Calculated properties

NH2 adsorbed on the clean Cu(100) surface, coverage 0.99 per nm², intact by rev-vdW-DF2 => shortest bond from adsorbate N to surface Cu 1.96 Å